First-principles data

| crystal | symmetry | case | method | remark | result | experimental value |
|---|---|---|---|---|---|---|
| GaYSi2 | P4/mmm, tetragonal | with the lattice vectors of YGaAl2 | HSE06 | - | calculated band gap 0.00 eV | - |
| SnSiO4 | C222_1, orthorhombic | - | PBEsol | - | static permittivity 5.5 | - |
| ZrSrAs2O8 | C2/m, monoclinic | under 4 GPa | HSE06 | - | calculated smallest direct gap 5.554 eV | - |
| RhIrTi4 | P4/mmm, tetragonal | - | HISS | without LO-TO splitting | top optical phonon 401 cm⁻¹ | - |
| MgGa2GeN4 | I-42m | - | PBEsol | - | calculated band gap 2.09 eV | - |
| Y2S3 | C2/c, monoclinic | - | HISS+SOC | - | calculated band gap 3.15 eV | Y2S3 (monoclinic, P21/m): band gap 2.58 eV |
| IrPtBaGe2 | I-4m2, tetragonal | - | HSE06 | - | calculated band gap 0.00 eV | - |
| BaSr3O4 | Pm-3m | -1% biaxial strain in the (001) plane | HSE06 | - | calculated band gap 3.81 eV | - |